First-principles data

1. gaseous GaH3(PH3), name: trihydrido(phosphine)gallium: ωB97M-V//ωB97X-D3(BJ) H 1s share of the orbital emptied by vertical ionization 67 %, Ga 4p share of the orbital emptied by vertical ionization 28 %, share of the orbital emptied by vertical ionization that lies outside the free atoms' occupied shells 5 %, root-mean-square radius of the orbital emptied by vertical ionization 1.7 Å